SnCdSe2 (space group No. 123), +2.4% strain applied along the [001] axis by r2SCAN => mean ε_trans -0.402 %
BAlP2 (space group No. 156) by PBE => heat of formation -0.22 eV/atom
InGa2ScN4 (space group P3m1) by PW91 (remark: doubtful: it includes the strain energy of another functional's geometry) => heat of formation -0.55 eV/atom
YScO3 (yttrium scandate) (space group No. 62), biaxially strained by +4.5% in the (001) plane by MS2 (remark: doubtful) => average electron effective mass 1.35 m0
VSeTe, sheet, +3% uniaxial strain in its plane, at right angles to a shortest lattice vector, other dimensions held by SevenNet-l3i5 (machine-learned potential) => total energy per atom referenced to zero strain 5.594 meV atom⁻¹, 2D uniaxial stress σ (positive in tension) 1.686 N/m
LuPrSn6 (space group No. 123), biaxially strained by +1.6% in the (001) plane by r2SCAN => electronic density of states near the Fermi level (within about 0.2 eV) 0.716 states/eV per atom, spin polarization around the Fermi energy 37.62 %, largest atomic spin magnetic moment 2.194 μB
Zn2HgSeTe2 (space group No. 119) by PBEsol => Hill shear modulus 20.50 GPa, Hill-averaged Young's modulus 54.27 GPa, elastic stiffness c11 84.43 GPa, elastic stiffness c12 27.53 GPa, elastic stiffness c13 42.65 GPa
Co7FeNi8 (space group Fmmm) by PBE => magnetic moment 1.25 μB per atom